| Crystal | Space group | System | Theory | Result |
|---|---|---|---|---|
| monoclinic ZnAl$_{2}$SnN$_{4}$ | Pm | biaxial ε$_{∥}$ = +1%, (001) plane | r²SCAN | longest distance from Al to its first shell of neighbours 2.016 Å; strain normal to the (001) plane -0.699 % |
| orthorhombic Al$_{6}$N$_{3}$P$_{2}$As | Pmm2 | - | r²SCAN | longest distance from Al to its first shell of neighbours 2.381 Å |
| Mo2Co3Al | Cmmm | at 6 GPa | r²SCAN | longest distance from Al to its first shell of neighbours 2.682 Å; change in volume -2.284 % |
| orthorhombic IrCo$_{2}$Cu$_{2}$Al | Imm2 | pressure: 6 GPa | GGA-PBEsol | longest distance from Al to its first shell of neighbours 2.681 Å; change in volume -2.918 % |
| monoclinic Pd$_{7}$Al$_{3}$ | C2/m | biaxial ε$_{∥}$ = -1.6%, (010) plane | r²SCAN | longest distance from Al to its first shell of neighbours 3.087 Å; strain normal to the (010) plane 1.843 % |
| In5Al3Pd2Ce | Cm, no. 8 | -1.5% biaxial strain in the (100) plane | GGA-PBEsol | longest distance from Al to its first shell of neighbours 3.001 Å; strain normal to the (100) plane 1.782 % |
| orthorhombic Al$_{4}$NAs$_{3}$ | Amm2 | - | r²SCAN | longest distance from Al to its first shell of neighbours 2.356 Å |
| triclinic ordered CuIn$_{0.5}$Al$_{0.5}$SSe | P1 | - | HSE06 | longest distance from Al to its first shell of neighbours 2.401 Å |
| orthorhombic NiCuAl$_{2}$ | Imm2 | biaxial ε$_{∥}$ = +1%, (001) plane | r²SCAN | longest distance from Al to its first shell of neighbours 2.773 Å; strain normal to the (001) plane -0.886 % |
| orthorhombic LaYAl$_{2}$O$_{6}$ | Imm2 | - | r²SCAN | longest distance from Al to its first shell of neighbours 1.923 Å |
| orthorhombic ordered In$_{0.4}$Ga$_{0.4}$Al$_{0.2}$Sb | C222$_{1}$ | biaxial ε$_{∥}$ = -0.5%, (001) plane | r²SCAN | longest distance from Al to its first shell of neighbours 2.674 Å |
| monoclinic ordered Al$_{3}$Te$_{3.5}$Se$_{0.5}$ | Pm | pressure: 1 GPa | r²SCAN+D3(BJ) | longest distance from Al to its first shell of neighbours 3.244 Å; change in volume -3.508 % |
| orthorhombic Ag$_{5}$Al$_{6}$ | Immm | - | GGA-PBEsol | longest distance from Al to its first shell of neighbours 3.313 Å |
| orthorhombic Al$_{2}$B$_{3}$As$_{3}$Sb$_{2}$ | Imm2 | - | r²SCAN | longest distance from Al to its first shell of neighbours 2.579 Å |
| monoclinic ordered ZnGa$_{0.5}$Al$_{0.5}$ | C2/m | biaxial ε$_{∥}$ = -2.4%, (001) plane | r²SCAN | longest distance from Al to its first shell of neighbours 2.864 Å; strain normal to the (001) plane 1.672 % |
| triclinic ordered Al$_{0.75}$Ga$_{0.25}$PS$_{3}$Se | P1 | biaxial ε$_{∥}$ = +0.5%, (001) plane | r²SCAN | longest distance from Al to its first shell of neighbours 2.398 Å; strain normal to the (001) plane -0.393 % |
| orthorhombic Ag$_{2}$Al | Cmmm | - | r²SCAN | longest distance from Al to its first shell of neighbours 2.974 Å |